First-principles data

compound, symmetry, system, functional, result
HfZrTiAlN, Amm2, superlattice with 1/1 periodicity, DFT-PBEsol, density of states within about 0.4 eV of the Fermi energy 0.566 states/eV per atom; maximum zone-centre vibrational frequency of the computational cell 554.2 cm⁻¹
YLuBiO₂, Cmmm, superlattice with 1/1 periodicity, DFT-HSE06, density of states within about 0.4 eV of the Fermi energy 0.094 states/eV per atom
ordered Zr₀.₅Ti₀.₅Si, Pmmm, -, DFT (LDA), density of states within about 0.4 eV of the Fermi energy 0.556 states/eV per atom
CrMnAsP, P2₁, superlattice with 2/2 periodicity, DFT-PBEsol, density of states within about 0.4 eV of the Fermi energy 0.773 states/eV per atom; electron spin polarization in an energy window around EF 10.88 %; max. atomic spin moment ms 1.879 μB
Ti₂CoAl₂, I4mm, -, DFT-PBEsol, density of states within about 0.4 eV of the Fermi energy 0.807 states/eV per atom
D022 TiAl₃, -, -, MS0, density of states within about 0.4 eV of the Fermi energy 0.443 states/eV per atom
Nb₃TaTiMo₂, R3m, superlattice with 1/1 periodicity, r2SCAN+D3(BJ), density of states within about 0.4 eV of the Fermi energy 1.019 states/eV per atom
Ti₂HfTaC₂N₂, Cm, superlattice with 1/1 periodicity, DFT-HSE06, density of states within about 0.4 eV of the Fermi energy 0.287 states/eV per atom
Zr₂PdPtCu₂In₂, Pmmm, superlattice with 2/2 periodicity, AM05, density of states within about 0.4 eV of the Fermi energy 0.437 states/eV per atom
CsKGa2Pb2, P4mm, -, DFT (LDA), density of states within about 0.4 eV of the Fermi energy 0.343 states/eV per atom
Pt₆SnPb, Fm3̄m, superlattice with 1/1 periodicity, AM05, density of states within about 0.4 eV of the Fermi energy 0.348 states/eV per atom
NbVRu₄Zn₂, P4/mmm, superlattice with 1/1 periodicity, AM05, density of states within about 0.4 eV of the Fermi energy 0.667 states/eV per atom
MgPtAl, P63/mmc, -, DFT-PBEsol, density of states within about 0.4 eV of the Fermi energy 0.307 states/eV per atom
Pd₂AuSn, Fm3̄m, -, DFT-HSE06, density of states within about 0.4 eV of the Fermi energy 0.305 states/eV per atom
Ti₂C, P3̄m1, -, MS-B86bl, density of states within about 0.4 eV of the Fermi energy 0.805 states/eV per atom
Ti₂TaNbC₃, Cm, superlattice with 1/1 periodicity, MVS, density of states within about 0.4 eV of the Fermi energy 0.363 states/eV per atom